DFT results

DFT-r2SCAN run on Ti5Si3 (P63/mcm), Rh migration by the vacancy mechanism, on Ti's site, paired with a vacancy of Ti finished: m_Rh, lowest-energy state = 0.01 μB, defect-induced volume change upon relaxation, lowest-energy state = -12.1 Å3, nearest rhodium-silicon separation in the lowest-energy state = 2.50 Å, nearest rhodium-titanium separation in the lowest-energy state = 2.61 Å